Within r2SCAN, B on C's site next to O on C's site in 3C-SiC in F-43m (3C polytype, charge +1, Cs symmetry, local vibrational mode: the only one, mainly a stretch of Si-B) (remark: may lie within the host's longitudinal optical band) is found to have an isotopic shift Δν in the harmonic approximation (¹⁰B relative to ¹¹B at the B atom of the defect) of 32.1 1/cm.
the reaction Rh(CH2CHCH2)(CO)2(g) + 3 NH3(g) → Rh(s) + 3 HCN(g) + 2 CO(g) + 11/2 H2(g) was studied in ωB97M(2) with measured sublimation enthalpies (remark: the same calculation in ωB97M-V missed its lab check), where its ΔHr at 298 K equals 5.66 eV.
Within HSE06, a substitutional antimony dopant adjacent to carbon at an interstitial site in Si (in its lowest form at each charge) is found to have a (0/−) level relative to the valence band maximum of 1.04 eV, a ∂(ε(0/-1) − E_VBM)/∂P of -14 meV/GPa and a pressure coefficient of the energy separation from the (0/-1) level up to the CBM of -4 meV/GPa.
A Ga atom (neighbours O at 1.81, 1.87, 1.87 and 1.93 Å; nearest metal Zn at 2.99 Å) in amorphous In-Ga-Zn oxide (In:Ga:Zn = 1:2:1) (defect-free, quenched sample 7) was studied in HSE06 ΔSCF on r²SCAN geometries (remark: not checked against measurements; a learned potential made the glass), where its gallium 2p core-level binding energy minus its mean value in the film without defects equals 0.25 eV.